DFT results

| Formula | Functional | Remark | Result |
|---|---|---|---|
| TaN (10-10) [P-6m2] on cubic RuS2 (100) | r2SCAN+rVV10 | - | shortest distance across 2.74 Å; interface dipole 0.604 eV |
| P-6c2 BaTiSi3O9(0001) on P42/mnm TiO2(110) | r2SCAN+rVV10 with HSE06 band edges | - | valence offset (film less substrate) -0.150 eV; conduction offset (film less substrate) 1.54 eV |
| fcc Pt (110) on orthorhombic Sr2PdO3 (001) | r2SCAN+rVV10 | this method failed a lab check: work of separation | work of separation 1.79 J/m² |
| OsRu electrode on Al2O3 | r2SCAN with HSE06 band edges | a learned potential made the glass; doubtful | hole barrier 3.74 eV |